r2SCAN with a full core hole run on low-density a-InGaZnO4 (ρ = 5.53 g/cm³), O atom (neighbours Ga at 1.84 Å (which has 4 O), Ga at 1.86 Å (4 O), Zn at 2.22 Å (5 O)), pristine, quenched model 1, 1 eV broadening, energies calibrated against the measured ZnO peak (remark: such values missed their lab check; a learned potential made the glass) finished: O K-edge absorption onset at a cross section of 0.25 Mb = 532.34 eV, absorption-weighted mean photon energy ⟨E⟩ at the O K edge from 528 to 548 eV = 538.42 eV, energy of the 1st of 3 peaks in the oxygen K-edge X-ray absorption spectrum = 534.8 eV, energy position of oxygen K-edge XANES peak 2 of 3 = 540.0 eV, O K-edge absorption peak energy (3rd of 3 peaks) = 546.3 eV